{"formula": "Ti diffusion along the Σ13 (510)[001] STGB in bcc Mo", "xc": "DFT (PBEsol)", "remark": "the same calculation in r2SCAN missed its lab check", "energy of the substitutional Ti above the most stable state of Ti there [eV]": 0.00, "energy of the pair of substitutional Ti and a vacancy on Mo sites above the most stable state of Ti there [eV]": 1.26, "energy of the Ti interstitial or interstitialcy above the most stable state of Ti there [eV]": 1.49}